Task: estimate the r2SCAN result for RbLiBeF4 (F-43m).
Answer: magnetic moment 0.00 μB/atom